Computed values

Within ωB97M-V/SMD//B3LYP-D4, Si-H scission by HF (aq., Si(SiH3)3-H cluster for Si) (4 further explicit waters, etchant at 1 mol/L, associative path) (remark: this method missed its lab check; the vibrations don't confirm a saddle) is found to have a Gibbs activation energy ΔG‡ of TS1 measured from the separate reactants (2 H transfers with formation of the Si-F bond, 25 °C) of 85.2 kJ mol⁻¹.
Within ωB97M-V/SMD//B3LYP-D4, the Si-N cleavage reaction in the SiN_x wet etch by aqueous H3PO4 (model cluster SiF3-NHSiH3) (2 further explicit waters, etchant at 1 mol/L, associative path) (remark: this method missed its lab check; in ωB97M-V/SMD it lies below a neighboring minimum, so is no barrier from that side) is found to have a Gibbs free energy change at 25 °C from the separated reactants to transition state 1 (Si-O bond-forming step) of 28.1 kJ mol⁻¹.
acid hydrolysis of the Ge–O bond in Ge(OH)3-OSiH3 (a cluster model of SiGe oxide) with aqueous H3O⁺ (1 further explicit water, etchant at 1 mol/L, associative path) was studied in PBE0-D3(BJ)/SMD//B3LYP-D4 (remark: this method missed its lab check; in ωB97M-V/SMD it lies below a neighboring minimum, so is no barrier from that side; with so few waters the separated reactants lie too high, so the etchant seems too reactive), where its ΔG_TS1 referenced to the separate reactants (Ge–O bond making and H transfer, T = 25 °C) equals 53.7 kJ mol⁻¹ and its ΔG(separated reactants → TS2) at 25 °C (H transfer) equals 50.6 kJ mol⁻¹.
Within ωB97M-V/SMD//B3LYP-D4, Cl⁻-mediated splitting of Ti(OH)3-OTi(OH)3 (TiO2 model cluster) at its Ti–O bond under aqueous conditions (3 further explicit waters, etchant at 1 mol/L, a path on which the metal first binds the new group) (remark: this method missed its lab check; includes the metal's uptake of water; the metal may hold too few waters; forms with a further bridge, which can be much lower, were left out) is found to have a Gibbs free energy change at 25 °C from the separated reactants to transition state 1 (Ti-Cl bond-forming step) of 48.1 kJ mol⁻¹, a Gibbs energy with respect to the infinitely separated reactants of the intermediate with the bond intact and a new group other than water coordinated to the metal at 25 °C of 24.0 kJ mol⁻¹, a G_rel(TS2) at 25 °C (Ti–O bond rupture, isolated reactants = 0) of 43.0 kJ mol⁻¹ and a Gibbs free energy change from the separated reactants to the product complex at 25 °C of 39.2 kJ mol⁻¹.
Within ωB97M-V/C-PCM//B3LYP-D4, W-O scission by HOAc (aqueous, WO3 modeled as the cluster WO2(OH)-OWO2OH) (3 further explicit waters, etchant at 1 mol/L, a path on which the metal first binds the new group) (remark: this method missed its lab check; includes the metal's uptake of water; the metal may hold too few waters; forms with a further bridge, which can be much lower, were left out) is found to have a Gibbs free energy change at 25 °C from the separated reactants to transition state 1 (W-O bond-forming step) of -52.3 kJ mol⁻¹, a G(first intermediate) − G(separated reactants) at 25 °C (intermediate with the bond intact and a new non-water group on the metal) of -70.3 kJ mol⁻¹, a ΔG(separated reactants → TS2) at 25 °C (H transfer) of -57.4 kJ mol⁻¹, a Gibbs energy of the 2nd intermediate with respect to the infinitely separated reactants at 25 °C (bond retained, new group other than water coordinated to the metal) of -66.8 kJ mol⁻¹ and a Gibbs energy ΔG of the W–O bond-breaking transition state TS3 at 25 °C referenced to infinitely separated reactants of -33.7 kJ mol⁻¹.
Within r2SCAN-D4/SMD//B3LYP-D4, peroxyacetic acid/HF oxidation of the Si-H bond in the SiGe cluster model SiH2(GeH3)-H, in water (3 further explicit waters, etchant at 1 mol/L, its parts already together, multistep oxidation) (remark: this method missed its lab check; no saddle was found, so a constrained structure stands in for it; in ωB97M-V/SMD it lies below a neighboring minimum, so is no barrier from that side) is found to have a ΔG_TS1 referenced to the separate reactants (Si–O bond making and H transfer, T = 25 °C) of 92.0 kJ mol⁻¹.
H3PO4 attack on a Zr(OH)3-OZr(OH)3 cluster representing ZrO2 with Zr–O bond rupture in aqueous medium (no further explicit waters, etchant at 1 mol/L, a path on which the metal first binds the new group) was studied in r2SCAN-D4/SMD//B3LYP-D4 (remark: this method missed its lab check; in ωB97M-V/SMD it lies below a neighboring minimum, so is no barrier from that side; includes the metal's uptake of water; the metal may hold too few waters; forms with a further bridge, which can be much lower, were left out), where its Gibbs free energy change at 25 °C from the separated reactants to transition state 1 (Zr-O bond-forming step) equals -31.7 kJ mol⁻¹ and its ΔG(separated reactants → TS2) at 25 °C (H transfer) equals -38.8 kJ mol⁻¹.
the aqueous cleavage of the Ge-Si bond of Ge(SiH3)(OH)F-SiH3 (a cluster model of SiGe) by HF2⁻ (3 further explicit waters, etchant at 1 mol/L, associative path) was studied in ωB97M-V/SMD//B3LYP-D4 (remark: this method missed its lab check; no saddle was found, so a constrained structure stands in for it), where its Gibbs activation energy ΔG‡ of TS1 measured from the separate reactants (2 H transfers with formation of the Ge-F bond, 25 °C) equals 38.5 kJ mol⁻¹.
Within PBE0-D3(BJ)/SMD//B3LYP-D4, the cleavage of the Si–N bond in the silicon nitride model cluster Si(NH2)F2-N(SiH3)2 by aqueous HF2⁻ in the presence of NH4⁺ (3 further explicit waters, etchant at 1 mol/L, its parts already together, associative path) (remark: this method missed its lab check; in ωB97M-V/SMD it lies below a neighboring minimum, so is no barrier from that side) is found to have a ΔG_TS1 referenced to the separate reactants (Si–F bond making and H transfer, T = 25 °C) of 38.1 kJ mol⁻¹ and a ΔG_TS4 relative to the sum of the isolated reactants (H transfer, T = 25 °C) of -41.7 kJ mol⁻¹.
the aqueous cleavage of the Si-Si bond of SiHF-Si on an edge of a ten-atom cage cut from silicon and capped with H, as on a (100) face (a cluster model of silicon) by HF with H3O⁺ (3 further explicit waters, etchant at 1 mol/L, its parts already together, associative path) was studied in LC-ωPBE-D3(BJ)/SMD//B3LYP-D4 (remark: this method missed its lab check; in ωB97M-V/SMD it lies below a neighboring minimum, so is no barrier from that side), where its ΔG_TS1 referenced to the separate reactants (Si–F bond making and H transfer, T = 25 °C) equals 45.4 kJ mol⁻¹.
Within ωB97M-V/C-PCM//B3LYP-D4, the reaction of the NH2O⁻ ion with Si(GeH3)3-H (a cluster model of SiGe) in water that breaks the Si-H bond (3 further explicit waters, etchant at 1 mol/L, associative path) (remark: this method missed its lab check; the vibrations don't confirm a saddle) is found to have a Gibbs free energy change at 25 °C from the separated reactants to transition state 1 (Si-O bond-forming step) of 29.6 kJ mol⁻¹.
Within ωB97M-V/SMD//B3LYP-D4, the aqueous cleavage of the Ge-N bond of GeF3-NHGe(OH)3 (a cluster model of the oxidised surface of a nitride of Ge) by HF with H3O⁺ (3 further explicit waters, etchant at 1 mol/L, its parts already together, associative path) (remark: this method missed its lab check; in ωB97M-V/SMD it lies below a neighboring minimum, so is no barrier from that side) is found to have a Gibbs free energy change at 25 °C from the separated reactants to transition state 1 (Ge-O bond-forming step) of 26.9 kJ mol⁻¹.
the splitting of the Si–Si bond of the Si model cluster SiF3-SiF3 on reaction with the HF2⁻ anion under aqueous conditions (3 further explicit waters, etchant at 1 mol/L, associative path) was studied in ωB97M-V/SMD//B3LYP-D4 (remark: this method missed its lab check; no saddle was found, so a constrained structure stands in for it), where its Gibbs free energy change at 25 °C from the separated reactants to transition state 1 (Si-F bond-forming step) equals -22.0 kJ mol⁻¹.
Within DLPNO-CCSD(T)/CBS//B3LYP-D4 plus ωB97M-V/SMD solvation, the aqueous oxidation of the Si-H bond of SiH(SiH3)F-H (a cluster model of silicon) by HO2⁻ (3 further explicit waters, etchant at 1 mol/L, multistep oxidation) (remark: this method missed its lab check; no saddle was found, so a constrained structure stands in for it) is found to have a Gibbs free energy change at 25 °C from the separated reactants to transition state 1 (Si-O bond-forming step) of 24.3 kJ mol⁻¹.
Within ωB97M-V/C-PCM//B3LYP-D4, HF attack with H3O⁺ on the Ge-Ge bond of GeH(OH)2-GeH3 in aqueous solution (germanium cluster model) (3 further explicit waters, etchant at 1 mol/L, its parts already together, associative path) (remark: this method missed its lab check; in ωB97M-V/SMD it lies below a neighboring minimum, so is no barrier from that side) is found to have a Gibbs activation energy ΔG‡ of TS1 measured from the separate reactants (2 H transfers with formation of the Ge-F bond, 25 °C) of 72.9 kJ mol⁻¹.
Within DLPNO-CCSD(T)/CBS//B3LYP-D4 plus ωB97M-V/SMD solvation, the aqueous cleavage of the Si-H bond of SiH2(OH)-H by water (3 further explicit waters, in pure water, associative path) (remark: this method missed its lab check; in ωB97M-V/SMD it lies below a neighboring minimum, so is no barrier from that side) is found to have a Gibbs activation energy ΔG‡ of TS1 measured from the separate reactants (2 H transfers with formation of the Si-O bond, 25 °C) of 107.9 kJ mol⁻¹.
Within ωB97M-V/C-PCM//B3LYP-D4, the H3PO4 pathway for Si–O cleavage of the SiO_xN_y model cluster SiF3-OSi(NH2)3 in water (3 further explicit waters, etchant at 1 mol/L, associative path) (remark: this method missed its lab check; no saddle was found, so a constrained structure stands in for it) is found to have a Gibbs free energy change at 25 °C from the separated reactants to transition state 1 (Si-O bond-forming step) of 13.1 kJ mol⁻¹.
Within LC-ωPBE-D3(BJ)/SMD//B3LYP-D4, H3PO4 attack on a SiF3-OSiH3 cluster representing SiO2 with Si–O bond rupture in aqueous medium (2 further explicit waters, etchant at 1 mol/L, associative path) (remark: this method missed its lab check; in ωB97M-V/SMD it lies below a neighboring minimum, so is no barrier from that side) is found to have a Gibbs free energy change at 25 °C from the separated reactants to transition state 1 (Si-O bond-forming step) of 25.5 kJ mol⁻¹ and a ΔG(TS3, H transfer) vs. separated reactants at 25 °C of 15.3 kJ mol⁻¹.
Within ωB97M-V/C-PCM//B3LYP-D4, the reaction of the HF2⁻ anion with SiF3–NHBH2 (model compound for SiBN) that cleaves the Si–N linkage in water (3 further explicit waters, etchant at 1 mol/L, associative path) (remark: this method missed its lab check; no saddle was found, so a constrained structure stands in for it) is found to have a Gibbs free energy change at 25 °C from the separated reactants to transition state 1 (Si-F bond-forming step) of 29.8 kJ mol⁻¹.
the oxidative attack of H2O2 on the In–Sb bond of the InCl2(H2O)–SbH2 cluster model of InSb in water (3 further explicit waters, etchant at 1 mol/L, multistep oxidation) was studied in r2SCAN-D4/SMD//B3LYP-D4 (remark: this method missed its lab check; includes the metal's uptake of water; the metal may hold too few waters), where its Gibbs activation energy ΔG‡ of TS1 measured from the separate reactants (2 H transfers with formation of the In-O bond, 25 °C) equals 43.6 kJ mol⁻¹, its Gibbs energy with respect to the infinitely separated reactants of the intermediate with the bond intact and a new group other than water coordinated to the metal at 25 °C equals 27.3 kJ mol⁻¹ and its G(TS2) − G(separated reactants) at 25 °C (TS2: Sb–O formation, In–Sb and O–O cleavage) equals 71.9 kJ mol⁻¹.
the SiF3–SbH2 cluster model of Sb-doped silicon with its Si–Sb bond cleaved by OH⁻ in aqueous solution (3 further explicit waters, etchant at 1 mol/L, associative path) was studied in r2SCAN-D4/SMD//B3LYP-D4 (remark: this method missed its lab check; no saddle was found, so a constrained structure stands in for it), where its ΔG_TS1 referenced to the separate reactants (Si–O bond making and H transfer, T = 25 °C) equals 33.8 kJ mol⁻¹.
Within PBE0-D3(BJ)/SMD//B3LYP-D4, aqueous Si-N bond cleavage of SiF2-NH in the SiF2NH(SiH2NH) ring (silicon nitride cluster model) by HF with H3O⁺ (3 further explicit waters, etchant at 1 mol/L, its parts already together, associative path) (remark: this method missed its lab check; in ωB97M-V/SMD it lies below a neighboring minimum, so is no barrier from that side) is found to have a ΔG_TS1 referenced to the separate reactants (Si–F bond making and H transfer, T = 25 °C) of 28.9 kJ mol⁻¹.
Within LC-ωPBE-D3(BJ)/SMD//B3LYP-D4, the oxidative attack of Br2 on the Al–As bond of the Al(OH)2(H2O)–AsH2 cluster model of AlAs in water (3 further explicit waters, etchant at 1 mol/L, multistep oxidation) (remark: this method missed its lab check; no saddle was found, so a constrained structure stands in for it; in ωB97M-V/SMD it lies below a neighboring minimum, so is no barrier from that side; includes the metal's uptake of water; the metal may hold too few waters) is found to have a ΔG_rel of the first saddle point vs. separated reactants, new As-Br bond with Br-Br breaking, 25 °C of -2.8 kJ mol⁻¹ and a ΔG(separated reactants → transition state 2) for forming the As–O bond at 25 °C of -215.3 kJ mol⁻¹.
Within ωB97M-V/C-PCM//B3LYP-D4, the oxidative attack of H2O2 on the Ge–Si bond of the Ge(SiH3)(OH)F–SiH3 cluster model of SiGe in water (3 further explicit waters, etchant at 1 mol/L, multistep oxidation) (remark: this method missed its lab check; no saddle was found, so a constrained structure stands in for it) is found to have a Gibbs activation energy ΔG‡ of TS1 measured from the separate reactants (2 H transfers with formation of the Si-O bond, 25 °C) of 81.5 kJ mol⁻¹.
the aqueous cleavage of the Ge-Si bond of GeH(SiH3)(OH)-SiH3 (a cluster model of SiGe) by water (helped by NH3) (3 further explicit waters, etchant at 1 mol/L, associative path) was studied in ωB97M-V/C-PCM//B3LYP-D4 (remark: this method missed its lab check; in ωB97M-V/SMD it lies below a neighboring minimum, so is no barrier from that side), where its ΔG_TS1 referenced to the separate reactants (Ge–O bond making and H transfer, T = 25 °C) equals 45.3 kJ mol⁻¹.
Within LC-ωPBE-D3(BJ)/SMD//B3LYP-D4, the aqueous-phase H2O2 oxidation of the Si-Si bond in a Si(OH)3-Si(SiH3)2GeH3 cluster representing SiGe (3 further explicit waters, etchant at 1 mol/L, multistep oxidation) (remark: this method missed its lab check; in ωB97M-V/SMD it lies below a neighboring minimum, so is no barrier from that side) is found to have a ΔG_TS1 referenced to the separate reactants (Si–O bond making and H transfer, T = 25 °C) of 71.9 kJ mol⁻¹.
Within ωB97M-V/C-PCM//B3LYP-D4, the aqueous-phase reaction of HF2⁻ with Si(SiH3)F2-SiH3 (Si cluster model) that breaks the Si-Si bond (4 further explicit waters, etchant at 1 mol/L, associative path) (remark: this method missed its lab check; no saddle was found, so a constrained structure stands in for it) is found to have a Gibbs free energy change at 25 °C from the separated reactants to transition state 1 (Si-F bond-forming step) of 38.6 kJ mol⁻¹.
Si(SiH3)(OH)2-H + OH⁻ + N(CH3)4⁺ (aq), Si-H bond cleavage (Si cluster) (3 further explicit waters, etchant at 1 mol/L, its parts already together, associative path) was studied in ωB97M-V/C-PCM//B3LYP-D4 (remark: this method missed its lab check; no saddle was found, so a constrained structure stands in for it), where its Gibbs free energy change at 25 °C from the separated reactants to transition state 1 (Si-O bond-forming step) equals 13.9 kJ mol⁻¹.
the oxidative attack of Br2 on the In–Sb bond of the In(OH)2(H2O)–SbH2 cluster model of InSb in water (3 further explicit waters, etchant at 1 mol/L, multistep oxidation) was studied in PBE0-D3(BJ)/SMD//B3LYP-D4 (remark: this method missed its lab check; no saddle was found, so a constrained structure stands in for it; includes the metal's uptake of water; the metal may hold too few waters), where its ΔG_rel of the first saddle point vs. separated reactants, new Sb-Br bond with Br-Br breaking, 25 °C equals 9.9 kJ mol⁻¹.
Within LC-ωPBE-D3(BJ)/SMD//B3LYP-D4, the aqueous cleavage of the Zn-O bond of Zn(OH)(H2O)2-OIn(OH)2(H2O) (a cluster model of an oxide of In, Ga, Zn or Sn, such as IGZO or ITO) by HF with H3O⁺ (3 further explicit waters, etchant at 1 mol/L, its parts already together, a path on which the metal first binds the new group) (remark: this method missed its lab check; includes the metal's uptake of water; the metal may hold too few waters; forms with a further bridge, which can be much lower, were left out) is found to have a Gibbs free energy change at 25 °C from the separated reactants to transition state 1 (Zn-F bond-forming step) of -83.5 kJ mol⁻¹, a G_rel(TS2) at 25 °C (Zn–O bond rupture, isolated reactants = 0) of -65.1 kJ mol⁻¹ and a Gibbs free energy change from the separated reactants to the product complex at 25 °C of -84.3 kJ mol⁻¹.
the Si(SiH3)F2-SiH3 + HO2⁻ reaction in water (Si–Si bond oxidation, silicon cluster model) (1 further explicit water, etchant at 1 mol/L, multistep oxidation) was studied in DLPNO-CCSD(T)/CBS//B3LYP-D4 plus ωB97M-V/SMD solvation (remark: this method missed its lab check; no saddle was found, so a constrained structure stands in for it; with so few waters the separated reactants lie too high, so the etchant seems too reactive), where its Gibbs free energy change at 25 °C from the separated reactants to transition state 1 (Si-O bond-forming step) equals 24.7 kJ mol⁻¹.
the aqueous oxidation of the Si-Si bond of SiH2F-SiH3 (a cluster model of silicon) by ClO⁻ (3 further explicit waters, etchant at 1 mol/L, multistep oxidation) was studied in DLPNO-CCSD(T)/CBS//B3LYP-D4 plus ωB97M-V/SMD solvation (remark: this method missed its lab check; no saddle was found, so a constrained structure stands in for it), where its Gibbs free energy change at 25 °C from the separated reactants to transition state 1 (Si-O bond-forming step) equals 44.6 kJ mol⁻¹.